crystal & symmetry & system & expt. & method & remark & result \\
\hline
ZnCd4Te5 & Cm & - & Cd0.8Zn0.2Te (alloy, F-43m): optical gap = 1.57 eV (300 K, transmission cut-on energy, optical transmission) & DFT-HSE06 & - & calculated band gap 1.6 eV \\
VHf3C2As2 & P3m1 & neutral v_Hf (site 3 of 3), 32-atom cell & - & DFT-r2SCAN & - & mean outward shift of the defect site's first shell of neighbours 0.117 Å; largest shift of a host atom 0.117 Å \\
HfRuSi & Pnma & (100) surface, 15.9 Å film & - & WC & - & density of states within about 0.2 eV of the Fermi level 0.609 states/eV per atom \\
MgSb2F8 & C2/m & atomically thin sheet, 1 layer & - & PBEsol+D3(BJ) & - & hole mass (harmonic mean over directions) 4.000 m_e \\
body-centered cubic Li & - & - & - & mBEEF & - & density of states within about 0.4 eV of the Fermi level 0.439 states/eV per atom \\
SnZr2 & Pnma & (100) surface, 11.8 Å film & - & DFT-r2SCAN & - & work function 3.6 eV \\
MgFeRhPt & F-43m & (110) surface, 8.6 Å film & - & DFT-HSE06 & doubtful: it includes the strain energy of another functional's geometry & surface energy 1.7 J/m² \\
Ta2Si & Pnma & (100) surface, 16.8 Å film & - & DFT-PBEsol & - & work function 3.8 eV \\
InAlPt5Pd & Immm & - & - & DFT-PBEsol & - & formation energy -0.5 eV per atom \\
Y3PdAl5 & P31m & neutral Pd-on-Y antisite, 27-atom cell, from the pure elements & - & DFT (LDA) & doubtful: it includes the strain energy of another functional's geometry & formation energy 2.0 eV \\
WLi2F6 & P-31m & neutral V_F, 27-atom cell, from the pure elements & - & DFT-PBEsol & - & formation energy 5.9 eV \\
Zn3Pt12V & P4/mmm & Ni_Pt (site 2 of 5), 8.33% Ni & - & DFT-r2SCAN & - & density of states within about 0.4 eV of the Fermi level 0.796 states/eV per atom \\
Co2IrCr & Cmcm & (010) surface, 8.8 Å film & - & DFT-PBEsol & doubtful & work function 5.1 eV \\
RuCaAsF & P4/nmm & (101) surface, 10.8 Å film & - & AM05 & - & density of states within about 0.2 eV of the Fermi level 0.314 states/eV per atom \\
Nb3ZrC2N2 & P4/mmm & (110) surface, 6.7 Å film & - & DFT-r2SCAN & - & surface energy 1.5 J/m² \\
Ti2WHfO8 & C2 & neutral Hf_Ti, 36-atom cell & - & r2SCAN+D3(BJ) & - & density of states within about 0.4 eV of the Fermi level 0.299 states/eV per atom; spin polarisation near the Fermi level 84.45 %; net spin moment of the cell 5.959 μB; largest spin moment on one atom 0.761 μB \\
Sn2Cu3Ni6Sb & P-3m1 & (10-10) surface, 7.2 Å film & - & DFT-PBEsol & - & work function 4.7 eV \\
TiGe2O6 & C222 & - & - & DFT-PBEsol & doubtful & hole mass (harmonic mean over directions) 3.443 m_e \\
Ir7Nb5 & Pmm2 & Fe_Ir (site 5 of 5), 1 in 14 & - & DFT-HSE06 & doubtful: the cell isn't fully relaxed & density of states within about 0.4 eV of the Fermi level 0.587 states/eV per atom; spin polarisation near the Fermi level -1.78 %; net spin moment of the cell 4.855 μB; largest spin moment on one atom 3.290 μB \\
Au3Mn & I4/mmm & (100) surface, 6.0 Å film & - & DFT (LDA) & - & density of states within about 0.2 eV of the Fermi level 0.464 states/eV per atom; largest spin moment on one atom 4.276 μB \\
rhombohedral Bi2Se3 & R-3m & Y substituting for Bi, 1 in 14 & undoped Bi2Se3 (tetradymite, R-3m): band gap = 0.27 eV (298 K) & GW (G₀W₀@r2SCAN) & - & calculated widest gap near the Fermi level 1.012 eV; calculated gap between filled and empty levels 1.012 eV \\
BeHg3S4 & I-42m & (100) surface, 11.2 Å film & - & DFT-HSE06 & - & calculated smallest direct gap 1.665 eV \\
VScYAsO8 & I-4m2 & - & - & DFT-HSE06 & - & elastic constant C44 52.48 GPa; energy of mixing from Y2VAsO8 and Sc2VAsO8 in the I-4m2 structure 27.21 meV/atom; Poisson's ratio (Hill average) 0.323; longitudinal speed of sound in a polycrystal 7.166 km/s; transverse speed of sound in a polycrystal 3.661 km/s; elastic Debye temperature 526.9 K \\
SnPdPt6 & P4/mmm & neutral V_Sn, 32-atom cell & - & DFT-HSE06 & - & density of states within about 0.4 eV of the Fermi level 0.787 states/eV per atom \\